{"formula": "Pb₅Sn₂Te₇", "sg": "Immm, no. 71", "case": "Immm chemical order, 43% hetero-pairs", "xc": "GFN1-xTB (tight binding)", "energy relative to the Immm ordering with 48% unlike pairs [meV/atom]": 6.257}